Relaxed structures from a DFT study of Al on Zr's site at the prismatic ⟨a⟩ edge dislocation in Zr (P63/mmc)

They can include metastable forms and reference structures, such as a clean host or a free molecule. Learned potentials proposed many of the starting structures, and made any amorphous part.

The defect in the dipole's cell (AlZr647), relaxed in PBEsol with the first 414 atoms held:
648
Lattice="42.8226 0 0 1.4974 33.2304 0 0 0 10.2462" pbc="T T T"
Zr 25.672 1.623 0.001
Zr 22.397 1.718 0.001
Zr 38.797 1.658 0.001
Zr 19.105 1.843 0.001
Zr 42.098 1.768 0.001
Zr 2.595 1.905 0.001
Zr 5.899 1.98 0.001
Zr 9.207 1.999 0
Zr 12.515 1.992 0
Zr 15.815 1.95 0.001
Zr 27.325 4.314 0.002
Zr 30.59 4.271 0.002
Zr 33.858 4.281 0.002
Zr 37.131 4.336 0.002
Zr 24.057 4.397 0.002
Zr 40.414 4.427 0.001
Zr 20.778 4.509 0.001
Zr 0.894 4.551 0.001
Zr 17.471 4.646 0.001
Zr 4.231 4.682 0.001
Zr 7.544 4.727 0
Zr 10.853 4.735 0
Zr 14.162 4.714 0.001
Zr 28.981 7.032 0.002
Zr 32.212 7.011 0.002
Zr 35.45 7.041 0.002
Zr 25.745 7.098 0.002
Zr 38.702 7.116 0.001
Zr 22.488 7.199 0.002
Zr 41.988 7.227 0.001
Zr 19.185 7.325 0.002
Zr 2.51 7.369 0
Zr 5.886 7.537 -0.001
Zr 15.815 7.493 0.002
Zr 9.193 7.571 0
Zr 12.492 7.559 0
Zr 27.467 9.833 0.002
Zr 30.615 9.784 0.002
Zr 33.768 9.786 0.002
Zr 36.917 9.84 0.002
Zr 24.33 9.92 0.002
Zr 40.05 9.937 0.001
Zr 21.213 10.041 0.002
Zr 43.151 10.082 0
Zr 18.153 10.219 0.001
Zr 3.355 10.304 0
Zr 6.324 10.525 0
Zr 15.158 10.459 0
Zr 9.267 10.57 -0.001
Zr 12.204 10.558 0.001
Zr 22.896 12.801 0.002
Zr 1.659 13.036 0
Zr 19.847 12.976 0.001
Zr 4.687 13.236 0
Zr 16.818 13.181 0.001
Zr 7.727 13.33 0
Zr 10.751 13.344 0
Zr 13.777 13.309 0.001
Zr 21.46 15.733 0.001
Zr 18.414 15.911 0.001
Zr 3.085 15.954 0
Zr 15.351 16.044 0
Zr 6.154 16.076 0
Zr 9.221 16.135 0
Zr 12.281 16.124 0
Zr 19.999 18.65 0.001
Zr 4.565 18.797 0
Zr 16.923 18.771 0
Zr 7.654 18.88 0
Zr 10.747 18.906 0
Zr 13.839 18.861 0
Zr 18.519 21.497 0
Zr 6.061 21.604 0
Zr 12.302 21.647 0
Zr 15.416 21.59 0
Zr 9.18 21.653 0
Zr 20.145 24.205 0
Zr 4.434 24.31 0.001
Zr 17.028 24.303 0
Zr 7.579 24.374 0
Zr 10.735 24.395 0
Zr 13.888 24.37 0
Zr 18.805 26.991 0
Zr 5.873 27.066 0.001
Zr 9.109 27.109 0
Zr 12.341 27.111 0
Zr 15.57 27.069 0
Zr 20.538 29.638 0
Zr 4.163 29.723 0.001
Zr 17.263 29.738 0
Zr 7.441 29.791 0
Zr 10.717 29.817 0
Zr 13.992 29.8 0
Zr 22.217 32.285 0.001
Zr 2.478 32.367 0.001
Zr 18.929 32.405 0.001
Zr 5.774 32.464 0.001
Zr 9.064 32.509 0
Zr 12.359 32.514 0
Zr 15.648 32.483 0.001
Zr 24.01 0.812 2.562
Zr 20.722 0.927 2.562
Zr 40.465 0.885 2.563
Zr 0.959 1.019 2.562
Zr 17.437 1.04 2.562
Zr 4.252 1.104 2.562
Zr 7.548 1.144 2.562
Zr 10.858 1.146 2.562
Zr 14.158 1.115 2.562
Zr 28.945 3.427 2.563
Zr 32.221 3.416 2.563
Zr 35.497 3.45 2.563
Zr 25.674 3.481 2.563
Zr 38.778 3.525 2.563
Zr 22.4 3.577 2.563
Zr 42.074 3.641 2.563
Zr 19.111 3.702 2.562
Zr 2.565 3.772 2.562
Zr 5.868 3.815 2.562
Zr 9.192 3.811 2.562
Zr 12.52 3.81 2.562
Zr 15.829 3.793 2.562
Zr 30.59 6.118 2.563
Zr 33.822 6.127 2.563
Zr 24.126 6.227 2.563
Zr 27.36 6.154 2.563
Zr 37.06 6.177 2.563
Zr 20.871 6.325 2.563
Zr 40.314 6.259 2.563
Zr 0.78 6.364 2.562
Zr 4.149 6.444 2.561
Zr 7.514 6.436 2.561
Zr 10.855 6.436 2.562
Zr 14.204 6.439 2.563
Zr 17.565 6.43 2.563
Zr 32.183 8.837 2.564
Zr 25.886 8.916 2.563
Zr 29.029 8.854 2.564
Zr 35.339 8.866 2.564
Zr 38.481 8.937 2.563
Zr 22.765 9.011 2.563
Zr 41.598 9.038 2.562
Zr 19.672 9.122 2.563
Zr 1.852 9.156 2.561
Zr 7.788 9.242 2.561
Zr 10.742 9.245 2.56
Zr 13.693 9.245 2.559
Zr 4.849 9.253 2.56
Zr 16.643 9.253 2.563
Zr 27.494 11.63 2.563
Zr 24.39 11.719 2.563
Zr 39.957 11.738 2.563
Zr 21.299 11.835 2.563
Zr 43.042 11.869 2.562
Zr 3.256 12.031 2.561
Zr 18.245 11.991 2.562
Zr 6.252 12.135 2.561
Zr 9.245 12.12 2.561
Zr 12.247 12.128 2.562
Zr 15.234 12.129 2.562
Zr 22.905 14.56 2.562
Zr 19.847 14.716 2.562
Zr 1.649 14.751 2.562
Zr 4.686 14.91 2.562
Zr 16.806 14.877 2.562
Zr 7.721 14.977 2.562
Zr 10.741 14.984 2.562
Zr 13.764 14.97 2.562
Zr 21.44 17.472 2.562
Zr 18.396 17.64 2.562
Zr 3.083 17.668 2.562
Zr 6.146 17.778 2.561
Zr 9.209 17.829 2.561
Zr 12.265 17.821 2.561
Zr 15.333 17.754 2.562
Zr 20.008 20.408 2.561
Zr 16.929 20.532 2.562
Zr 4.534 20.555 2.562
Zr 7.631 20.631 2.562
Zr 13.832 20.615 2.561
Zr 10.731 20.654 2.562
Zr 18.584 23.295 2.561
Zr 6 23.404 2.562
Zr 12.303 23.443 2.561
Zr 15.45 23.387 2.561
Zr 9.15 23.45 2.561
Zr 20.449 26.014 2.561
Zr 4.234 26.131 2.562
Zr 17.187 26.119 2.561
Zr 7.483 26.199 2.562
Zr 10.718 26.221 2.562
Zr 13.95 26.192 2.561
Zr 22.161 28.705 2.562
Zr 2.528 28.824 2.562
Zr 18.88 28.819 2.561
Zr 5.808 28.908 2.562
Zr 15.611 28.906 2.561
Zr 9.079 28.956 2.562
Zr 12.346 28.957 2.561
Zr 23.836 31.37 2.562
Zr 20.542 31.496 2.562
Zr 43.67 31.486 2.562
Zr 4.143 31.59 2.562
Zr 17.265 31.596 2.562
Zr 7.425 31.656 2.562
Zr 10.708 31.683 2.562
Zr 13.991 31.662 2.562
Zr 25.672 1.623 5.125
Zr 22.397 1.718 5.124
Zr 38.797 1.658 5.125
Zr 19.105 1.843 5.124
Zr 42.098 1.768 5.124
Zr 2.595 1.905 5.124
Zr 5.899 1.98 5.124
Zr 9.207 1.999 5.123
Zr 12.515 1.992 5.123
Zr 15.815 1.95 5.124
Zr 27.325 4.314 5.125
Zr 30.59 4.271 5.125
Zr 33.857 4.28 5.125
Zr 37.131 4.336 5.125
Zr 24.057 4.397 5.125
Zr 40.414 4.427 5.124
Zr 20.778 4.509 5.124
Zr 0.894 4.551 5.124
Zr 17.471 4.646 5.124
Zr 4.231 4.682 5.124
Zr 7.544 4.728 5.123
Zr 10.853 4.735 5.123
Zr 14.162 4.714 5.124
Zr 28.981 7.032 5.125
Zr 32.212 7.011 5.125
Zr 35.45 7.041 5.125
Zr 25.745 7.098 5.125
Zr 38.702 7.116 5.125
Zr 22.489 7.199 5.125
Zr 41.988 7.227 5.124
Zr 19.185 7.325 5.125
Zr 2.51 7.369 5.123
Zr 5.886 7.537 5.122
Zr 15.815 7.493 5.125
Zr 9.193 7.571 5.123
Zr 12.492 7.559 5.123
Zr 27.467 9.833 5.125
Zr 30.615 9.784 5.125
Zr 33.768 9.786 5.125
Zr 36.917 9.84 5.125
Zr 24.33 9.92 5.125
Zr 40.05 9.937 5.124
Zr 21.213 10.041 5.125
Zr 43.151 10.082 5.123
Zr 18.153 10.219 5.124
Zr 3.355 10.304 5.123
Zr 6.324 10.525 5.123
Zr 15.158 10.459 5.123
Zr 9.267 10.57 5.123
Zr 12.204 10.558 5.124
Zr 22.896 12.801 5.125
Zr 1.659 13.036 5.123
Zr 19.847 12.975 5.125
Zr 4.687 13.236 5.123
Zr 16.818 13.181 5.124
Zr 7.727 13.33 5.123
Zr 10.75 13.344 5.123
Zr 13.776 13.309 5.124
Zr 21.46 15.733 5.124
Zr 18.414 15.911 5.124
Zr 3.085 15.954 5.123
Zr 15.351 16.044 5.124
Zr 6.154 16.076 5.123
Zr 9.221 16.135 5.123
Zr 12.281 16.124 5.123
Zr 19.999 18.65 5.124
Zr 4.565 18.797 5.123
Zr 16.923 18.771 5.124
Zr 7.654 18.88 5.123
Zr 10.747 18.906 5.123
Zr 13.839 18.861 5.123
Zr 18.519 21.497 5.123
Zr 6.061 21.604 5.123
Zr 12.302 21.647 5.123
Zr 15.416 21.59 5.123
Zr 9.18 21.653 5.123
Zr 20.145 24.205 5.123
Zr 4.434 24.31 5.124
Zr 17.028 24.303 5.123
Zr 7.579 24.374 5.123
Zr 10.735 24.395 5.123
Zr 13.888 24.37 5.123
Zr 18.805 26.991 5.123
Zr 5.873 27.066 5.124
Zr 9.109 27.109 5.123
Zr 12.341 27.111 5.123
Zr 15.57 27.069 5.123
Zr 20.538 29.638 5.123
Zr 4.163 29.723 5.124
Zr 17.263 29.738 5.123
Zr 7.441 29.791 5.123
Zr 10.717 29.817 5.123
Zr 13.992 29.8 5.123
Zr 22.217 32.285 5.124
Zr 2.478 32.367 5.124
Zr 18.929 32.405 5.124
Zr 5.774 32.464 5.124
Zr 9.064 32.509 5.124
Zr 12.359 32.514 5.123
Zr 15.648 32.483 5.124
Zr 24.01 0.812 7.685
Zr 20.722 0.927 7.685
Zr 40.465 0.885 7.686
Zr 0.959 1.019 7.685
Zr 17.437 1.04 7.685
Zr 4.252 1.104 7.685
Zr 7.547 1.144 7.685
Zr 10.857 1.146 7.685
Zr 14.158 1.115 7.685
Zr 28.945 3.427 7.686
Zr 32.221 3.416 7.686
Zr 35.497 3.45 7.686
Zr 25.674 3.481 7.686
Zr 38.778 3.526 7.686
Zr 22.4 3.577 7.686
Zr 42.074 3.641 7.686
Zr 19.111 3.702 7.685
Zr 2.565 3.772 7.686
Zr 5.868 3.815 7.685
Zr 9.192 3.811 7.685
Zr 12.52 3.81 7.685
Zr 15.829 3.793 7.685
Zr 30.59 6.118 7.686
Zr 33.822 6.127 7.686
Zr 24.126 6.227 7.686
Zr 27.36 6.154 7.686
Zr 37.06 6.177 7.686
Zr 20.871 6.325 7.686
Zr 40.314 6.259 7.686
Zr 0.78 6.364 7.685
Zr 4.149 6.444 7.684
Zr 7.513 6.436 7.684
Zr 10.855 6.436 7.685
Zr 14.203 6.439 7.686
Zr 17.565 6.43 7.686
Zr 32.183 8.837 7.687
Zr 25.886 8.916 7.686
Zr 29.029 8.854 7.687
Zr 35.339 8.866 7.687
Zr 38.481 8.937 7.686
Zr 22.765 9.011 7.686
Zr 41.598 9.038 7.685
Zr 19.672 9.122 7.686
Zr 1.852 9.156 7.684
Zr 7.788 9.242 7.684
Zr 10.742 9.245 7.683
Zr 13.693 9.245 7.682
Zr 4.849 9.253 7.683
Zr 16.643 9.253 7.686
Zr 27.495 11.63 7.686
Zr 24.39 11.719 7.686
Zr 39.957 11.738 7.686
Zr 21.299 11.835 7.686
Zr 43.042 11.869 7.685
Zr 3.256 12.031 7.684
Zr 18.245 11.991 7.685
Zr 6.252 12.135 7.684
Zr 9.245 12.12 7.684
Zr 12.247 12.129 7.685
Zr 15.234 12.129 7.685
Zr 22.905 14.56 7.686
Zr 19.847 14.716 7.685
Zr 1.649 14.751 7.685
Zr 4.686 14.91 7.685
Zr 16.806 14.877 7.685
Zr 7.721 14.977 7.685
Zr 10.741 14.984 7.685
Zr 13.764 14.969 7.685
Zr 21.44 17.472 7.685
Zr 18.396 17.64 7.685
Zr 3.083 17.668 7.685
Zr 6.146 17.778 7.684
Zr 9.209 17.829 7.684
Zr 12.265 17.821 7.684
Zr 15.333 17.754 7.685
Zr 20.008 20.408 7.684
Zr 16.929 20.532 7.684
Zr 4.534 20.555 7.685
Zr 7.631 20.631 7.685
Zr 13.832 20.615 7.684
Zr 10.731 20.654 7.685
Zr 18.584 23.295 7.684
Zr 6 23.404 7.685
Zr 12.303 23.443 7.684
Zr 15.45 23.387 7.684
Zr 9.15 23.45 7.684
Zr 20.449 26.014 7.684
Zr 4.234 26.131 7.685
Zr 17.187 26.119 7.684
Zr 7.483 26.199 7.685
Zr 10.719 26.221 7.684
Zr 13.95 26.192 7.684
Zr 22.161 28.705 7.685
Zr 2.528 28.824 7.685
Zr 18.88 28.819 7.685
Zr 5.808 28.908 7.685
Zr 15.611 28.906 7.684
Zr 9.079 28.956 7.684
Zr 12.346 28.957 7.685
Zr 23.836 31.37 7.685
Zr 20.542 31.496 7.685
Zr 43.67 31.486 7.686
Zr 4.143 31.59 7.685
Zr 17.265 31.596 7.685
Zr 7.425 31.656 7.685
Zr 10.708 31.683 7.685
Zr 13.991 31.662 7.685
Zr 32.231 1.546 0.001
Zr 28.948 1.56 0.001
Zr 35.511 1.582 0.001
Zr 29.076 12.611 0.002
Zr 32.176 12.576 0.003
Zr 35.278 12.609 0.003
Zr 25.977 12.682 0.002
Zr 38.372 12.697 0.003
Zr 41.449 12.826 0.001
Zr 30.642 15.411 0
Zr 33.694 15.402 0.003
Zr 27.567 15.459 0.004
Zr 36.754 15.473 0.001
Zr 24.505 15.57 0.002
Zr 39.825 15.579 0.004
Zr 42.862 15.77 0.002
Zr 26.09 18.335 0.002
Zr 32.161 18.25 0.012
Zr 35.172 18.26 0.013
Zr 38.228 18.318 0
Zr 23.052 18.494 0
Zr 41.256 18.509 0.001
Zr 1.487 18.679 0.001
Zr 27.66 21.085 0.002
Zr 30.629 21.056 -0.001
Zr 21.604 21.377 0.001
Zr 42.688 21.392 0
Zr 2.955 21.514 0.001
Zr 26.282 23.966 0.017
Zr 29.25 23.986 0.024
Zr 38.001 23.972 0.026
Zr 23.247 24.092 0.001
Zr 41.029 24.101 0.009
Zr 1.304 24.214 0.003
Zr 28.712 26.785 0.001
Zr 32.08 26.756 0.011
Zr 35.415 26.755 0.015
Zr 38.811 26.778 0.001
Zr 22.06 26.89 0.002
Zr 42.166 26.887 0.003
Zr 2.624 26.988 0.002
Zr 27.102 29.429 0.001
Zr 30.421 29.397 0.005
Zr 37.068 29.396 0.004
Zr 23.823 29.514 0
Zr 40.374 29.473 0.001
Zr 43.693 29.614 0.001
Zr 28.784 32.099 0.002
Zr 32.084 32.074 0.001
Zr 35.39 32.081 0.002
Zr 38.68 32.13 0.001
Zr 25.5 32.179 0
Zr 41.98 32.231 0.001
Zr 33.651 21.171 0.087
Zr 27.293 0.738 2.563
Zr 30.585 0.711 2.563
Zr 33.875 0.722 2.563
Zr 37.164 0.777 2.563
Zr 30.609 11.584 2.563
Zr 33.732 11.588 2.563
Zr 36.85 11.645 2.563
Zr 32.16 14.333 2.564
Zr 25.983 14.445 2.563
Zr 29.073 14.372 2.563
Zr 35.256 14.372 2.564
Zr 38.338 14.463 2.564
Zr 41.42 14.577 2.563
Zr 30.621 17.115 2.563
Zr 33.683 17.126 2.564
Zr 27.551 17.184 2.563
Zr 36.754 17.191 2.564
Zr 24.487 17.305 2.562
Zr 39.824 17.309 2.564
Zr 42.865 17.498 2.563
Zr 29.129 19.914 2.563
Zr 32.155 19.946 2.564
Zr 26.089 20.044 2.562
Zr 35.172 19.968 2.565
Zr 38.22 20.02 2.564
Zr 23.062 20.235 2.562
Zr 41.238 20.244 2.564
Zr 1.454 20.434 2.563
Zr 30.815 22.68 2.564
Al 33.644 22.73 2.563
Zr 36.473 22.724 2.566
Zr 27.813 22.771 2.563
Zr 24.779 22.98 2.562
Zr 39.494 22.977 2.565
Zr 21.707 23.169 2.561
Zr 42.556 23.18 2.564
Zr 2.856 23.315 2.563
Zr 33.722 25.625 2.564
Zr 27.098 25.741 2.561
Zr 30.395 25.694 2.564
Zr 37.081 25.721 2.566
Zr 23.754 25.885 2.561
Zr 40.45 25.9 2.564
Zr 43.778 26.026 2.563
Zr 28.766 28.523 2.563
Zr 32.097 28.485 2.564
Zr 35.384 28.498 2.564
Zr 25.462 28.574 2.562
Zr 38.718 28.566 2.563
Zr 42.054 28.71 2.563
Zr 30.432 31.23 2.563
Zr 33.735 31.223 2.563
Zr 37.037 31.25 2.563
Zr 27.123 31.276 2.563
Zr 40.347 31.347 2.562
Zr 33.652 21.17 5.041
Zr 32.23 1.546 5.125
Zr 28.948 1.56 5.125
Zr 35.511 1.581 5.125
Zr 29.076 12.611 5.124
Zr 32.176 12.576 5.124
Zr 35.278 12.609 5.124
Zr 25.977 12.682 5.125
Zr 38.372 12.697 5.125
Zr 41.449 12.826 5.124
Zr 30.642 15.411 5.127
Zr 33.694 15.402 5.125
Zr 27.567 15.459 5.123
Zr 36.755 15.473 5.127
Zr 24.505 15.57 5.124
Zr 39.825 15.579 5.123
Zr 42.862 15.77 5.124
Zr 29.126 18.232 5.128
Zr 32.162 18.25 5.115
Zr 26.09 18.335 5.124
Zr 35.172 18.259 5.116
Zr 38.228 18.318 5.128
Zr 23.052 18.494 5.125
Zr 41.256 18.509 5.127
Zr 1.487 18.679 5.124
Zr 36.663 21.049 5.133
Zr 27.66 21.085 5.125
Zr 30.63 21.055 5.128
Zr 24.654 21.222 5.13
Zr 39.646 21.223 5.133
Zr 21.604 21.377 5.122
Zr 42.688 21.392 5.128
Zr 2.956 21.514 5.124
Zr 32.166 23.944 5.136
Zr 26.284 23.967 5.107
Zr 29.251 23.986 5.106
Zr 35.101 23.951 5.147
Zr 38.002 23.972 5.106
Zr 23.247 24.092 5.122
Zr 41.03 24.101 5.12
Zr 1.304 24.213 5.124
Zr 25.36 26.787 5.126
Zr 28.711 26.784 5.123
Zr 32.08 26.756 5.117
Zr 35.414 26.757 5.114
Zr 38.81 26.778 5.127
Zr 22.06 26.889 5.121
Zr 42.166 26.887 5.123
Zr 2.624 26.988 5.123
Zr 27.103 29.429 5.124
Zr 30.421 29.397 5.122
Zr 33.748 29.404 5.13
Zr 37.067 29.396 5.123
Zr 23.823 29.513 5.125
Zr 40.374 29.473 5.125
Zr 43.693 29.614 5.124
Zr 28.784 32.099 5.124
Zr 32.084 32.074 5.125
Zr 35.39 32.082 5.125
Zr 38.681 32.13 5.124
Zr 25.5 32.179 5.125
Zr 41.981 32.231 5.125
Zr 27.293 0.735 7.686
Zr 30.582 0.708 7.686
Zr 33.876 0.719 7.686
Zr 37.164 0.776 7.686
Zr 30.609 11.582 7.686
Zr 33.733 11.583 7.686
Zr 36.852 11.642 7.686
Zr 32.16 14.327 7.687
Zr 25.982 14.444 7.686
Zr 29.069 14.369 7.686
Zr 35.257 14.365 7.687
Zr 38.342 14.46 7.687
Zr 41.421 14.576 7.686
Zr 30.631 17.117 7.686
Zr 33.683 17.106 7.687
Zr 27.551 17.172 7.686
Zr 36.742 17.187 7.687
Zr 24.487 17.3 7.685
Zr 39.822 17.298 7.686
Zr 42.865 17.494 7.686
Zr 29.127 19.915 7.686
Zr 32.177 19.898 7.686
Zr 35.148 19.912 7.687
Zr 26.086 20.035 7.686
Zr 38.218 20.018 7.688
Zr 23.057 20.238 7.685
Zr 41.242 20.242 7.687
Zr 1.456 20.435 7.686
Zr 30.694 22.663 7.686
Zr 33.629 22.653 7.688
Zr 36.571 22.709 7.687
Zr 27.762 22.759 7.686
Zr 24.777 23.003 7.685
Zr 39.515 22.994 7.688
Zr 21.707 23.168 7.684
Zr 42.561 23.188 7.687
Zr 2.857 23.315 7.686
Zr 27.112 25.719 7.685
Zr 30.438 25.656 7.687
Zr 33.735 25.658 7.688
Zr 37.045 25.685 7.687
Zr 23.742 25.892 7.684
Zr 40.467 25.9 7.686
Zr 43.785 26.03 7.686
Zr 28.773 28.505 7.686
Zr 32.078 28.471 7.687
Zr 35.403 28.481 7.687
Zr 25.468 28.568 7.685
Zr 38.716 28.558 7.686
Zr 42.055 28.708 7.686
Zr 30.428 31.221 7.686
Zr 33.736 31.22 7.686
Zr 37.039 31.244 7.686
Zr 27.125 31.27 7.686
Zr 40.346 31.345 7.686
Zr 29.125 18.233 10.245
Zr 36.662 21.05 10.244
Zr 24.654 21.222 10.241
Zr 39.646 21.224 10.243
Zr 32.164 23.945 10.238
Zr 35.101 23.948 10.225
Zr 25.36 26.788 10.244
Zr 33.747 29.403 10.244
